Computed values

hybrid DFT (HSE06) run on Si, complex of a substitutional Au dopant and the H interstitial, charge +1, spin 1/2, about C1 symmetry, nucleus: Si with 3 Si at 2.32 to 2.39 Å and 1 Au at 2.36 Å, 4.01 Å from the atom with the most spin (remark: the isotropic part lacks core polarization) finished: ²⁹Si isotropic hyperfine coupling constant = -8.03 MHz, A_dip(²⁹Si) (A∥ = A_iso + 2A_dip) = -6.80 MHz
r2SCAN on HSE06 geometries run on 4H-SiC, Cu incorporated on the Si sublattice, 4H polytype, charge +1, spin 1, on the hexagonal site of Si, about C1 symmetry, nucleus: Si with 4 C at 1.87 to 1.89 Å, 1.87 Å from the atom with the most spin (remark: the isotropic part lacks core polarization) finished: ²⁹Si isotropic hyperfine coupling constant = 8.37 MHz, A_dip(²⁹Si) (A∥ = A_iso + 2A_dip) = -0.35 MHz
r2SCAN on HSE06 geometries run on beta-Si3N4 (P63/m), interstitial Ti, charge +2, spin 1, about S6 symmetry, nucleus: Si with 4 N at 1.70 to 1.77 Å, 2.84 Å from the atom with the most spin, mean of 6 alike (remark: the isotropic part lacks core polarization) finished: ²⁹Si isotropic hyperfine coupling constant = -1.27 MHz, A_dip(²⁹Si) (A∥ = A_iso + 2A_dip) = -0.64 MHz
PBEsol on HSE06 geometries run on low quartz (SiO2), complex of Hf incorporated on the Si sublattice and the H interstitial, charge 0, spin 1/2, about C1 symmetry, nucleus: Si with 4 O at 1.60 to 1.62 Å, 3.7 Å from the atom with the most spin (remark: this charge is never the stable one; the isotropic part lacks core polarization) finished: ²⁹Si isotropic hyperfine coupling constant = -7.78 MHz, A_dip(²⁹Si) (A∥ = A_iso + 2A_dip) = -0.93 MHz